Calculated properties

- rutile germania in P4_2/mnm, No. 136, argon interstitial: DD-RSH-CAM r_min(Ar–O), charge state q = 0 2.24 Å